Simulation summary

* V_O with 2 N substituting for 2 adjacent O, near the amorphous SiO₂/amorphous InGaZnO₄ interface, 0.7 Å into the amorphous InGaZnO4 from interface 2: DFT (r2SCAN) (remark: one site in one model; shallow levels aren't counted; its depth differs with its charge) energetically favored charge state with the Fermi level at the top of the valence band of amorphous InGaZnO₄ 2 e, defect charge state with the Fermi level at the conduction band edge of amorphous InGaZnO₄ 1 e